Computed values

With transition-state theory on r2SCAN+rVV10, we obtain for MoCl5 adsorbed on a full inhibitor layer of acetic acid (bound by AcOH → C2H3O2* + ½ H2; 7.6 per nm²) on pristine Ru(0001) (1.57 nm² supercell, gas pressure 10 Pa) (remark: not checked against measurements; each molecule is taken to wait as the bound ion; the adsorbed precursor is ionized, so this holds only at about one per cell; with estimated vibrations) a log10 of the equilibrium site occupancy (fraction of sites) by the intact molecule at 400 °C, neglecting reactions of -1.4.
Calculations on a short-circuited Ru(0001)/Hf₀.₅Zr₀.₅O₂(111)/Ru(0001) capacitor with a polar Pca2_1 film (6 cation planes thick, ordered alloy, hcp Ru strained to fit the film, abrupt single-domain model, polarization counted from cubic fluorite, with 1/4 O added for each outermost cation at its top interface, at the bottom electrode) with PBEsol with a finer k-mesh on r2SCAN+rVV10 geometries (remark: the same calculation in r2SCAN+rVV10 missed its lab check; includes any change in the interface's bonding) yield an electron barrier change ΔΦn upon polarization switching (away from the electrode minus toward it) of -0.19 eV.
Calculations on a Zn atom (bonded to 4 O; 3.57 Å from the defect) at an O vacancy holding one H (charge +1; as H on metal; the missing O was bonded to 4 Zn; nearest metals Zn at 1.7 Å, Zn at 2.1 Å, Zn at 2.8 Å, Zn at 3.2 Å and Zn at 3.6 Å) in Ga-Zn-O in the amorphous phase (Ga:Zn at. ratio 1:5) with r2SCAN meta-GGA (remark: such values missed their lab check; a learned potential made the glass; includes a lasting rearrangement of the glass; the sign means little, as η is near 1) yield a ⁶⁷Zn NMR quadrupolar coupling parameter C_Q of -33.8 MHz and a quadrupolar asymmetry parameter ηQ of 0.93.
With HSE06 on r2SCAN+rVV10 geometries, we obtain for AbA/BaB/AbA-stacked 3-layer MoSe₂ (anion positions in capital letters, lowest atomic plane first) (remark: not checked against measurements) an atom-averaged electrostatic potential of layer 2 minus that of layer 1 (counting from the bottom) of 7.5 mV and an atom-averaged electrostatic potential of layer 3 minus that of layer 2 (counting from the bottom) of -7.5 mV.
Calculations on an isolated pair of neutral V and Re atoms (lowest electronic state found, relative to the separate atoms) with scalar-relativistic PBE0 (remark: not checked against measurements; lacks spin-orbit coupling, which matters here) yield an interaction energy ΔE_int at 1 Å of 122.7 eV, an interaction energy ΔE_int at 1.1 Å of 70.47 eV, an interaction energy ΔE_int at 1.2 Å of 39.15 eV, an interaction energy ΔE_int at 1.3 Å of 20.37 eV, an interaction energy ΔE_int at 1.4 Å of 9.394 eV and an interaction energy ΔE_int at 1.5 Å of 3.264 eV.
Calculations on Ru on Al's site in NiAl in Pm-3m (rich limits set by the pure elements or spontaneous vacancies, ignoring other compounds) with PBEsol on r2SCAN geometries (remark: not checked against measurements) yield a Ru impurity formation energy in the Ni-rich limit, referenced to bulk Ru of 0.81 eV and a Ru impurity formation energy in the Al-rich limit, referenced to bulk Ru of 1.93 eV.
With HSE06 hybrid DFT, we obtain for wurtzite Al0.75Sc0.25N with La on 16.7% of the cation sites (stress-free, one quasi-random Al28Sc12La8N48 cell) (remark: this method missed its lab check) a calculated Eg (counting any defect levels) of 3.3 eV.
With HSE06//r2SCAN+rVV10, we obtain for Si₀.₅Ge₀.₅(100)-2×1 with one H per dimer atom, post-replacement of 0.8 H/nm² with Br (1.23 nm² surface cell) (remark: one random arrangement of the alloy; r2SCAN+rVV10 missed its lab check on level shifts) a vacuum-level shift ΔE_vac from the unmodified surface, with the slab-interior potential as reference of 0.20 eV.
Calculations on the dissociative (e,2e) ionization of gas-phase Si₃H₈ to SiH₃⁺ and neutral Si₂H₅ with PBE0-D3(BJ)//ωB97X-D3(BJ) (remark: not checked against measurements) yield a thermochemical onset at 0 K of 11.34 eV.
Calculations on Pt on Si's site in diamond cubic Si in Fd-3m with DD-RSH-CAM (remark: not converged with the cell's size; spin-orbit coupling matters here, and is left out; less sure for a partly filled d or f shell) yield a (+1/0) thermodynamic transition level above the valence band edge of 0.35 eV, a (+1/0) thermodynamic transition level below the conduction band edge of 0.73 eV, a (0/-1) thermodynamic transition level above the valence band edge of 0.91 eV and a (0/-1) thermodynamic transition level below the conduction band edge of 0.18 eV. In the lab, Si (Fd-3m) shows a defect level above the valence band of 0.32 eV (for Pt, donor, deep), a defect level below the conduction band of 0.85 eV (for Pt, donor), a defect level above the valence band of 0.92 eV (for Pt, acceptor) and a defect level below the conduction band of 0.21 eV (for Pt, acceptor).
Calculations on the reaction GeH4 → GeH3* + H* (with the H going to the surface's N, opening one of the surface's Si-N bonds) on amorphous Si₃N₄ with surface densities of 4.3 NH₂ and 4.3 NH per nm² (1.16 nm² supercell) with r2SCAN+rVV10 (remark: this method missed its lab check on barriers; its edge-sharing tetrahedra may be unusually reactive; one patch of a glass that a learned potential made; the slab has a lower form) yield an activation energy from the adsorbed state of 1.04 eV and a transition-state energy referenced to the reactants at infinite separation of 0.70 eV.
Calculations on polar orthorhombic ZrO₂ with Ti substituting for 9.38% of the cations (σ = 0, single SQS configuration, Zr₂₉Ti₃O₆₄) with HSE06 on r2SCAN+rVV10 geometries (remark: not checked against measurements) yield a calculated Eg (counting any defect levels) of 4.7 eV.
Calculations on the reaction 1/2 Ir(s) + N2O(g) → 1/2 IrO2(s) + N2(g) with rev-vdW-DF2 (remark: not checked against measurements) yield a ΔE_rxn (electronic) of -1.68 eV, a Gibbs reaction energy at 200 °C, all gases at 1 bar each of -1.61 eV, a Gibbs reaction energy at 300 °C, all gases at 1 bar each of -1.59 eV and a Gibbs reaction energy at 400 °C, all gases at 1 bar each of -1.57 eV.
With ωB97M-V/C-PCM//B3LYP-D4, we obtain for the Ge–H oxidation reaction of GeH(GeH₃)₂-H (a model cluster for germanium) with the ClO⁻ ion in aqueous solution (one-step oxidation pathway at c_etchant = 1 M, model with 3 additional explicit H₂O) (remark: this method missed its lab check; the change with temperature is unreliable; B3LYP-D4 and ωB97M-V disagree, so the saddle may be misplaced; ωB97M-V's barriers for Ge and SiGe are far above those from measured etch rates) a log10 of the pseudo-first-order Eyring rate constant per bond in s⁻¹ at 80 °C and 1 mol/L etchant of -8.9.
With r2SCAN on r2SCAN+rVV10 geometries, we obtain for a C atom (in C14H17Ru; bonded to C and Ru, and to 3 Ir of the surface) of reacted Ru(EtCp)2 (split into C14H17Ru (on Ir) and H (on Ir)) on bare Ir(111) (coverage 0.98 per nm²) (remark: other products may be lower) a Bader atomic charge q(C) in the electronic ground state of -0.39 e, a Bader charge on C in the core-hole state, including the charge of the hole of -1.02 e and a gain in QTAIM electron population of the adsorbate due to the core hole (exaggerates the charge transfer) of 1.15.
Calculations on the band of the bend of OH bonded to Si (the higher in wavenumber of 2 such; one mode per cell) at the reacting site before the step O-SiHCl2* + H2O → O-SiHCl(OH)* + HCl (earlier: SiHCl3 binds at O-H and loses Cl as HCl) on amorphous SiO2 with 4.1 OH per nm² (1.5 nm² cell) with r2SCAN+rVV10 (remark: such values missed their lab check in r2SCAN+rVV10; one small patch, and a learned potential made the glass) yield a harmonic frequency ω of 1137 cm^-1 and a harmonic vibrational frequency upon H-to-D isotopic substitution of 845 cm^-1.
With r2SCAN + a Boltzmann size-effect model, we obtain for Ni5Al3 in Cmmm ((011) top surface, current in that plane and perpendicular to [100], single crystal with fully diffuse surfaces, with the a axis shorter than b) (remark: not checked against measurements; its bulk resistivity comes from a calculation that missed its lab check) a 295 K resistivity of a 5 nm-thick film of 33.7 uOhm cm, a 295 K resistivity of a 10 nm-thick film of 25.7 uOhm cm and a 295 K resistivity of a 20 nm-thick film of 21.3 uOhm cm.
With DD-PBE0 on r2SCAN geometries, we obtain for Na interstitial in a-Ta₃N₅ (EF halfway between the valence and conduction band edges) (remark: not checked against measurements; a learned potential made the glass) a charge state with the lowest formation energy of 1 e.
With ωB97M-V/SMD//B3LYP-D4, we obtain for the second transition state in the aqueous cleavage of the B-F bond of [B(OH)3-F]⁻ by water (helped by HF) (3 further explicit waters, etchant at 1 mol/L, dissociative path; at this point: 2 H transfers) an intrinsic atomic orbital (IAO) charge on the B center of 0.96 e and a q_IAO(leaving F) of -0.70 e.
Calculations on a Ga atom (with a share of the trapped electrons; neighbours O at 1.82, 1.90 and 1.90 Å; nearest metal Ga at 2.36 Å; 1.72 Å from the defect) at an O vacancy (charge 0; the missing O was bonded to 3 Ga; nearest metals Ga at 1.5 Å, Ga at 1.7 Å, Ga at 2.7 Å, Zn at 3.1 Å and Zn at 3.2 Å) in Ga-Zn-O in the amorphous phase (Ga:Zn at. ratio 1:1) with LAK ΔSCF on r2SCAN geometries (remark: not checked against measurements; a learned potential made the glass) yield a Ga 2p core-level shift (CLS) from the mean Ga binding energy in the pristine film of -0.64 eV.
Calculations on one substitutional titanium atom on the molybdenum sublattice 1.7 Å below the hexagonal MoSi₂(10-11) surface terminated by silicon with rev-vdW-DF2 yield a Ti height above the topmost atoms of the clean surface of -1.53 angstrom, a deviation of the titanium atom from the regular lattice position of 0.14 angstrom, a nearest-neighbor Ti–Si distance of 2.57 angstrom, a Bader charge of the titanium atom of 1.14 e and a maximum host-atom displacement of 0.11 angstrom.
Calculations on Fᵢ diffusion in cubic CoAl in Pm-3m (p(HF) = p(H₂) = 1 bar, assuming a dilute solution and no compound formation) with r2SCAN+rVV10 + harmonic transition-state theory on rescaled r2SCAN geometries and vibrations (remark: not checked against measurements; run without spin, though r2SCAN would give the crystal moments) yield a log10 permeability in atoms/(m·s) at 100 °C of -41.2, a log10 permeability in atoms/(m·s) at 400 °C of -14.8 and a log10 permeability in atoms/(m·s) at 800 °C of -2.5.
Calculations on the reaction Ti(CH3NCH2)(N(CH3)2)3* → Ti(N(CH3)2)3* + CH3NCH2* on Si-terminated C54-TiSi2(111) with rev-vdW-DF2 (remark: this method puts whole depositions too far uphill) yield a surface reaction energy ΔE, each adsorbate in its own cell of -0.59 eV.
With r2SCAN meta-GGA, we obtain for an O atom (bonded to 1 In, 1 Ga and 1 Zn; 2.91 Å from the defect) at interstitial H (charge -1; as a hydroxyl; nearest metals Ga at 2.5 Å, Zn at 2.7 Å, In at 2.8 Å, In at 3.1 Å and In at 3.1 Å) in low-density amorphous InGaZnO₄ (4.75 g/cm³) (remark: not checked against measurements; a learned potential made the glass; metals trap two of the electrons, and in HSE06 such forms are almost never as stable as charge +1; includes a lasting rearrangement of the glass; without the cell's charged background, about 0.2 eV higher per unit of positive charge; with the core hole its sign may differ) an O 1s binding energy shift without final-state effects, relative to the O average in the defect-free film of 0.06 eV and an initial-state contribution to the O 1s binding energy shift, referenced to the same atom with no defect present of 0.14 eV.
Calculations on oxygen vacancy near the a-SiO₂/a-InGaZnO₄ interface (6.3 Å into the amorphous InGaZnO4 from interface 2, total charge +2, reaction: H in the O vacancy + H on a nearby anion → the vacancy + H2) with HSE06 hybrid DFT (remark: one path at one site in one model; the end is hardly a minimum; not checked against measurements) yield a reverse activation energy of 0.03 eV.
Calculations on an O atom (neighbours Ga at 1.82 Å (which has 4 O), In at 2.19 Å (6 O), In at 2.34 Å (6 O), In at 2.35 Å (5 O)) in amorphous In-Ga-Zn oxide (In:Ga:Zn = 2:1:1) (defect-free, quenched sample 4, 1 eV broadening, energy scale calibrated to ZnO's measured peak) with r2SCAN with half a core hole (remark: not checked against measurements; a learned potential made the glass) yield an O K-edge XAS peak cross-section (1st of 2 peaks) of 1.15 Mb and an oxygen K-edge photoabsorption cross section at peak 2 of 2 of 0.85 Mb.
With DFT (PBEsol), we obtain for rhombohedral Al₂O₃ in R-3c (corundum lattice, balanced biaxial tensile strain parallel to (11-20), unconstrained out of plane) (remark: past the first instability in r2SCAN) a mean in-plane true stress σ∥ (biaxial ε = 10%) of 30.9 GPa, a mean in-plane true stress σ∥ (biaxial ε = 12%) of 31.7 GPa, a mean in-plane true stress σ∥ (biaxial ε = 14%) of 31.4 GPa and a mean in-plane true stress σ∥ (biaxial ε = 16%) of 29.7 GPa.
Calculations on a C atom (bonded to 3 H and Ti; one of 2 alike) of gaseous bis(cyclopentadienyl)dimethyltitanium (TiCp2Me2) (isolated molecule) with HSE06 ΔSCF on r2SCAN+rVV10 geometries yield a C 1s CEBE (vs. vacuum, calibrated to one measured line) of 288.35 eV and a C 1s core-level shift with respect to C bound to 4 H atoms in gaseous CH₄ of -2.49 eV.
Calculations on the reaction NH3(g) + CH3* → NH2* + CH4(g) (exchange with a surface group; the molecule's H atom bonds to the surface group's C atom, and the rest of the molecule stays on the surface) at a surface Ga atom on H/GaN(0001) (adsorbed H outside the reacting site, 1 Si atom in the nearest like top-layer site not bonded to it) (H coverage of 3/4 monolayer, adjacent Ga-H group, surface supercell of 1.05 nm²) with r2SCAN+rVV10 (remark: not checked against measurements) yield an activation barrier relative to the adsorbed state of 1.46 eV, an apparent barrier referenced to separated reactants of -0.49 eV and an Ea,rev (from adsorbed products) of 0.20 eV.
Calculations on an isolated pair of neutral Sb and Tl atoms (lowest electronic state found, relative to the separate atoms) with scalar-relativistic LDA (remark: not checked against measurements; lacks spin-orbit coupling, which matters here) yield an interaction energy ΔE_int at 1.2 Å of 141.8 eV, an interaction energy ΔE_int at 1.3 Å of 90.80 eV, an interaction energy ΔE_int at 1.4 Å of 58.29 eV, an interaction energy ΔE_int at 1.5 Å of 37.31 eV, an interaction energy ΔE_int at 1.6 Å of 23.63 eV and an interaction energy ΔE_int at 1.8 Å of 8.693 eV.
Calculations on Sc–N bond scission in Sc(OH)₂(H₂O)-NHSc(OH)₂(H₂O), a molecular model of ScN, via acidic hydrolysis with H₃O⁺ in water (3 extra explicit H2O, [etchant] = 1 M, hydrolysis pathway) with ωB97M-V/SMD//B3LYP-D4 (remark: this method missed its lab check; includes the metal's uptake of water; the metal may hold too few waters; forms with a further bridge, which can be much lower, were left out) yield a Gibbs free energy of the reactant complex relative to the separated reactants at 25 °C of -108.7 kJ mol⁻¹, a Gibbs energy of the transition state relative to the separated reactants (Sc-N breaks and H transfer, 25 °C) of -48.8 kJ/mol and a ΔG of the product complex vs. separated reactants (25 °C) of -143.2 kJ mol⁻¹.
With scalar-relativistic r2SCAN, we obtain for an isolated pair of neutral Rb and Hf atoms (lowest electronic state found, classical scattering by the repulsive part of the potential, by centre-of-mass energy) (remark: not checked against measurements) a MTCS at 100 eV of 5.15 Å², a MTCS at 300 eV of 3.22 Å², a MTCS at 1000 eV of 1.79 Å² and a MTCS at 3000 eV of 0.995 Å².